Task: estimate the PBEsol ΔSCF on r2SCAN+rVV10 geometries result for a surface Ru atom (bonded to 9 Ru, and to Al and C of the adsorbate; 0.1 Å above the adsorbate-free surface's top heavy atom; one of 3 alike) beside intact adsorbed AlMe3 on adsorbate-free Ru(0001) (coverage 0.99 per nm²) (remark: its lab check passed, but had no case like this; at best metastable, as a reacted form is lower).
Answer: core-level Ru 3d5/2 binding energy (from the Fermi level, calibrated to one measured line) 279.72 eV and core-level Ru 3d5/2 binding-energy shift (relative to the substrate's own line) -0.27 eV

Task: estimate the PBEsol ΔSCF on r2SCAN+rVV10 geometries result for a surface Ru atom (bonded to 6 Al and 4 Ru, and to I of the adsorbate; 0.1 Å above the adsorbate-free surface's top heavy atom; one of 4 alike) beside intact adsorbed SiI4 on clean RuAl(110) surface (coverage 1.00 per nm²) (remark: its lab check passed, but had no case like this; its calibration, in a metal, may not carry over; at best metastable, as a reacted form is lower).
Answer: core-level Ru 3d5/2 binding energy (from the Fermi level, calibrated to one measured line) 278.67 eV